DFT results

Within PBEsol, Al8Pt3Pd in Pm-3m is found to have a bulk modulus B_0 of 135 GPa.
ScSb3STe5 in Pm was studied in rVV10, where its bulk modulus B_0 equals 31 GPa.
MAX-phase GaZr2C was studied in PET-OMat-S (machine-learned potential), where its bulk modulus B_0 equals 109 GPa.
Pb3La4SiO4 in I4mm was studied in PBEsol, where its bulk modulus B_0 equals 65 GPa.
Within PBEsol, Sn7C in P-43m is found to have a bulk modulus B_0 of 52 GPa.
Cu2NiLa in R3m was studied in PBEsol, where its bulk modulus B_0 equals 91 GPa.
Within MACE-MPA-0 (machine-learned potential), BiSnAu in F-43m is found to have a bulk modulus B_0 of 56 GPa.
Si3H12GaN in R3m was studied in vdW-DF2, where its bulk modulus B_0 equals 9 GPa.